First-principles data

DFT (PBEsol) predicts that Co2HfSi2 in I4/mmm (+2.4% shear strain between [100] and [001]) has a lowest optical phonon frequency at Γ (imaginary shown as negative) of 136.4 cm⁻¹. GFN1-xTB (tight binding) gives ordered InP0.6As0.4 in Imm2, no. 44 a bulk elastic modulus of 61 GPa. LAK gives Mn5Fe3 in R32, no. 155 (remark: doubtful: it includes the strain energy of another functional's geometry) an enthalpy of mixing ΔH_mix with respect to pure Pm-3n manganese and Pm-3n iron of -300.9 meV atom⁻¹. DFT (PBEsol) predicts that Ra3Sr3Te2O4 in P-1, no. 2 has a computed E_g^dir of 1.651 eV. DFT (PBEsol) gives In2BiSbS6 in Pmn21, no. 31 (+0.75% (100) biaxial strain) an average volume per atom of 23.7 Å3/atom. DFT-LDA gives stannite-type Cu2ZnSiTe4 (at 1.5 gigapascals) an average volume per atom of 24.5 Å3/atom. DFT (r2SCAN) gives LaInSe2 in P21/m, no. 11 a static ε_r of 29.3. DFT (r2SCAN) predicts that NdRh2Pt3 in Cmmm has a magnetic moment of 0.50 Bohr magnetons per atom. DFT-LDA predicts that ordered Cs0.75Rb0.25AsH in P1, no. 1 (at 1 gigapascals) has an average volume per atom of 23.5 Å3/atom. DFT (PBEsol) gives Na2AgNbO4 in I-42m, no. 121 a static ε_r of 6.5. DFT (r2SCAN) gives Sc2MnAgC in P4/mmm, no. 123 (uniaxial strain ε = +1.5% along [001]) a magnetic moment of 0.00 Bohr magnetons per atom. PET-MAD-S 1.6+D3(BJ) (machine-learned potential) gives AgCuCdSiS4 in I-4, no. 82 (remark: without LO-TO splitting) a highest optical phonon frequency at Γ of 488 cm⁻¹. PET-OMat-S (machine-learned potential) gives CuScCl4 in I-4, no. 82 an average volume per atom of 29.7 Å3/atom. hybrid DFT (HSE06) predicts that Co3Al in Fm-3m, no. 225 has an average volume per atom of 11.9 Å3/atom. DFT (r2SCAN) gives Ge4Sn2SiC in Pm, no. 6 an average volume per atom of 22.0 Å3/atom. DFT (r2SCAN) gives ordered Zn0.8Hg0.2S in R3m, no. 160 a lowest optical phonon frequency at Γ (imaginary shown as negative) of 25.77 cm⁻¹ and a lattice thermal conductivity perpendicular to the c axis at 300 K of 4.023 W m-1 K-1.